Calculated properties

* bare ruthenium(0001), reaction [C7H5O2]* + Ru(EtCp)2 → EtCp* + [C7H5O2]Ru(EtCp)* (Ru(EtCp)2 = bis(ethylcyclopentadienyl)ruthenium) at a full inhibitor layer of benzoic acid (bound by PhCOOH → C7H5O2* + ½ H2; 1.9 per nm²), 10 Pa gas pressure, 1.57 nm² cell: transition-state theory on optB88-vdW//r2SCAN+rVV10 (remark: not checked against measurements; from a constrained structure, not a true saddle; its electronic state is in doubt; with estimated vibrations) log10 of the surface reaction rate constant relative to the adsorbed state, k in s⁻¹, T = 250 °C -27.4
* bare Cu(110), reaction HfCl4 → HfCl3* + Cl* at a full inhibitor layer of (dimethylamino)trimethylsilane (bound by SiMe3(NMe2) → SiC5H14N* + ½ H2; 1.9 per nm²), 1.08 nm² cell, gas at 10 Pa: transition-state theory on optB88-vdW//r2SCAN+rVV10 (remark: not checked against measurements; from a constrained structure, not a true saddle; the inhibitors move aside, over an unknown barrier; with estimated vibrations) log10 of the surface reaction rate constant relative to the adsorbed state, k in s⁻¹, T = 250 °C 7.6